First-principles data

According to BEEF-vdW on rev-vdW-DF2 geometries, an ordered monolayer of the alkyne C20H38 (R-C≡CH → RCC* + ½ H2, R = octadecyl) on bare NiAl(110) (remark: this kind of calculation missed its lab check) has a packing density with the lowest energy per molecule (out of 3.46 and 4.33) of 4.33 molecules/nm². At the optB88-vdW on rev-vdW-DF2 geometries level, an ordered monolayer of the thiol C11H25NS (R-SH → RS* + H*, R = 11-aminoundecyl, H* on a surface anion) on unfunctionalized AlN(10-10) (remark: this kind of calculation missed its lab check) shows a packing density with the lowest energy per molecule (out of 2.59, 3.24 and 4.32) of 4.32 molecules/nm². According to optB88-vdW on rev-vdW-DF2 geometries, an ordered monolayer of the carboxylic acid C12H24O3 (R-COOH → RCOO* + H*, R = 11-hydroxyundecyl, H* on a surface anion) on adsorbate-free anatase TiO2(101) (remark: this kind of calculation missed its lab check) has a packing density with the lowest energy per molecule (out of 2.58, 3.45 and 5.17) of 5.17 molecules/nm². According to BEEF-vdW on rev-vdW-DF2 geometries, an ordered monolayer of the thiol C11H24S (R-SH → RS* + H*, R = undecyl, H* on a surface anion) on adsorbate-free rutile-type SnO2(110) (remark: this kind of calculation missed its lab check; sensitive to the slab's thickness) has a packing density with the lowest energy per molecule (out of 2.33, 3.11 and 4.66) of 2.33 molecules/nm².